Simulation summary

According to LDA, a sheet of SnPt2S2Se4 has an electron affinity (EA) of 4.48 eV.
At the MACE-MPA-0 (machine-learned potential) level, Al_Sn in a sheet of tin magnesium titanium telluride SnMgTiTe4 (1 in 4) shows a substitutional energy of 0.28 eV.